DFT results

Within PBE, ZrNbP (No. 62) is found to have a magnetic moment of 0.00 μ_B/atom.

Within r2SCAN, Ta₂WSi₆ (No. 21) is found to have a magnetic moment of 0.00 μ_B/atom.